MgCdSSe (space group Pm, no. 6) | r2SCAN (remark: doubtful) | harmonic mean of the directional hole effective masses 0.725 m0